Calculated properties

Formula	Case	Functional	Remark	Result
dangling-bond center Ga2Al≡As• near the interface between Al2O3 and an As-terminated GaAs(001) substrate	1.0 Å into the GaAs from interface 2, the lower As-terminated (001) face of GaAs against Al2O3, total charge -1, reaction: As-H + H in a bond of the channel → bare As + H2	r2SCAN + harmonic transition-state theory	one path at one site in one model; a route with other bond changes is lower; the bonds that change differ from those named; only H's modes are counted; no tunnelling; not checked against measurements	KIE (k_H/k_D) of the forward reaction at 125 °C 2.5; KIE (k_H/k_D) of the forward reaction at 400 °C 1.9; k_H/k_D for the reverse reaction at 125 °C 3.7; k_H/k_D for the reverse reaction at 400 °C 2.6
a Si dangling bond (backed by two Si and one O) near the interface of SiO2 on Si(001) (model 3)	0.7 Å into the Si from interface 2, total charge -1, reaction: Si-H → H in one of that atom's back bonds	r2SCAN + harmonic transition-state theory	one path at one site in one model; a carrier stays in the bands, so the reacting atoms have another charge; only H's modes are counted, with one too many at the saddle; no tunnelling; the same calculation in HSE06 missed its lab check	KIE (k_H/k_D) of the forward reaction at 125 °C 1.4; KIE (k_H/k_D) of the forward reaction at 400 °C 1.2
threefold-coordinated Ge with two Si and one Ge neighbours and an unpaired dangling bond, near SiO2 on relaxed Si0.5Ge0.5(001)	0.9 Å into the Si0.5Ge0.5 from interface 1, total charge 0, reaction: Ge-H + HF → Ge-F + H2	r2SCAN + harmonic transition-state theory	one path at one site in one model; only H's modes are counted; no tunnelling; not checked against measurements	KIE (k_H/k_D) of the forward reaction at 125 °C 4.0; KIE (k_H/k_D) of the forward reaction at 400 °C 2.5; k_H/k_D for the reverse reaction at 125 °C 2.7; k_H/k_D for the reverse reaction at 400 °C 2.2
oxygen vacancy (V_O) in the vicinity of the HfO2/Ge(001) interface	0.4 Å into the amorphous HfO2 from interface 1, the upper (001) face of Ge against HfO2, total charge 0, reaction: the O vacancy + H2 → 2 H on its cations	r2SCAN + harmonic transition-state theory	one path at one site in one model; the bonds that change differ from those named; only H's modes are counted; no tunnelling; not checked against measurements	KIE (k_H/k_D) of the forward reaction at 125 °C 1.9; KIE (k_H/k_D) of the forward reaction at 400 °C 1.7; k_H/k_D for the reverse reaction at 125 °C 1.4; k_H/k_D for the reverse reaction at 400 °C 1.3